Simulation summary

## R8 Ge [R3̄]
LDA results
remark: doubtful: it includes the strain energy of another functional's geometry
energy with respect to the hexagonal diamond structure: 98.93 meV atom⁻¹

## R8 Si [R3̄]
Stillinger-Weber (force field) results
energy with respect to the hexagonal diamond structure: 186.8 meV atom⁻¹